crystal; system; theory; remark; energy of the transition state less that on the clean surface, both relative to the gas [eV]
reaction N2H4* → 2 NH2* on Ru(0001) precovered with 1.3 dmbd per nm²; 1.59 nm² cell, dmbd: 2,3-dimethylbutadiene; r2SCAN+rVV10//rev-vdW-DF2; "the same calculation in rev-vdW-DF2 missed its lab check on clean surfaces' barriers; the clean surface's cell may differ in width"; 0.36